Relaxed structures from a DFT study of the reaction PH2* → PH* + H* (decomposition of an adsorbed fragment; the group's H moves to a surface C atom that is bonded to its site) at the two atoms of one dimer (C-PH2 and bare C) on otherwise H-covered diamond(001)-2×1

They can include metastable forms and reference structures, such as a clean host or a free molecule. Learned potentials proposed many of the starting structures, and made any amorphous part.

A slab (C112H32P, net moment 1 μB), relaxed in r2SCAN+rVV10 with the first 48 atoms held:
145
Lattice="10.0618 0 0 0 10.0618 0 0 0 20" pbc="T T F"
H 0 2.59 6
H 2.515 2.59 6
H 5.031 2.59 6
H 7.546 2.59 6
H 0 4.957 6
H 2.515 4.957 6
H 5.031 4.957 6
H 7.546 4.957 6
H 0 7.62 6
H 2.515 7.62 6
H 5.031 7.62 6
H 7.546 7.62 6
H 0 9.988 6
H 2.515 9.988 6
H 5.031 9.988 6
H 7.546 9.988 6
C 0 2.973 7.01
C 2.515 2.973 7.01
C 5.031 2.973 7.01
C 7.546 2.973 7.01
C 0 4.573 7.01
C 2.515 4.573 7.01
C 5.031 4.573 7.01
C 7.546 4.573 7.01
C 0 8.004 7.01
C 2.515 8.004 7.01
C 5.031 8.004 7.01
C 7.546 8.004 7.01
C 0 9.604 7.01
C 2.515 9.604 7.01
C 5.031 9.604 7.01
C 7.546 9.604 7.01
C 1.258 0 7.785
C 3.773 0 7.785
C 6.289 0 7.785
C 8.804 0 7.785
C 1.258 2.515 7.785
C 3.773 2.515 7.785
C 6.289 2.515 7.785
C 8.804 2.515 7.785
C 1.258 5.031 7.785
C 3.773 5.031 7.785
C 6.289 5.031 7.785
C 8.804 5.031 7.785
C 1.258 7.546 7.785
C 3.773 7.546 7.785
C 6.289 7.546 7.785
C 8.804 7.546 7.785
C 1.265 1.258 8.623
C 3.765 1.258 8.623
C 6.296 1.258 8.622
C 8.797 1.257 8.622
C 1.265 6.288 8.623
C 3.765 6.288 8.623
C 6.296 6.288 8.622
C 8.797 6.289 8.621
C 1.268 3.773 8.784
C 3.762 3.773 8.784
C 6.298 3.773 8.784
C 8.795 3.773 8.782
C 1.267 8.804 8.782
C 3.764 8.804 8.781
C 6.3 8.804 8.78
C 8.795 8.804 8.782
C 0 1.258 9.497
C 5.03 1.256 9.497
C 0 6.289 9.497
C 5.03 6.29 9.497
C 2.516 1.259 9.601
C 7.547 1.257 9.596
C 0 3.773 9.586
C 5.029 3.773 9.589
C 2.516 6.288 9.601
C 7.547 6.29 9.596
C 0 8.804 9.586
C 5.033 8.804 9.582
C 2.516 3.773 9.693
C 7.547 3.773 9.686
C 2.515 8.804 9.685
C 7.547 8.804 9.685
C 0 0.015 10.393
C 5.033 0.013 10.388
C -0.001 2.5 10.392
C 5.026 2.499 10.395
C -0.001 5.047 10.391
C 5.026 5.047 10.396
C 0 7.532 10.393
C 5.033 7.534 10.388
C 2.515 0.012 10.571
C 7.548 0.012 10.571
C 2.513 2.506 10.583
C 7.55 2.5 10.568
C 2.513 5.041 10.583
C 7.55 5.047 10.568
C 2.515 7.535 10.571
C 7.548 7.534 10.571
C 1.168 0.015 11.384
C 3.865 0.01 11.373
C 6.201 0.013 11.38
C 8.893 0.014 11.382
C 1.163 2.503 11.386
C 3.862 2.496 11.401
C 6.214 2.498 11.387
C 8.892 2.5 11.378
C 1.163 5.044 11.386
C 6.214 5.048 11.387
C 8.892 5.046 11.379
C 3.862 5.05 11.401
C 1.169 7.532 11.384
C 3.864 7.536 11.373
C 6.201 7.534 11.38
C 8.893 7.532 11.382
C 5.836 3.773 12.093
C 4.22 1.242 12.203
C 0.809 1.258 12.209
C 5.843 1.251 12.21
C 9.248 1.258 12.206
C 0.796 3.773 12.182
C 4.263 3.773 12.217
C 9.239 3.773 12.174
C 0.809 6.288 12.209
C 4.22 6.304 12.203
C 5.843 6.296 12.21
C 9.248 6.288 12.206
C 0.813 8.804 12.18
C 4.219 8.804 12.173
C 5.844 8.804 12.176
C 9.249 8.804 12.179
H 3.779 1.209 13.201
H 6.275 1.248 13.215
H 1.242 1.261 13.215
H 8.811 1.261 13.21
H 1.208 3.773 13.19
H 8.804 3.773 13.178
H 1.242 6.285 13.215
H 3.779 6.338 13.202
H 6.275 6.299 13.215
H 8.811 6.286 13.21
H 1.235 8.804 13.19
H 3.791 8.804 13.18
H 6.267 8.804 13.186
H 8.824 8.804 13.188
P 3.735 3.771 14.025
H 4.635 2.762 14.454
H 4.622 4.791 14.454
